Simulation summary

| formula | symmetry | functional | V/N [Å³ per atom] |
|---|---|---|---|
| BaHfN2 | P21/c, No. 14 | r2SCAN+rVV10 | 20.1 |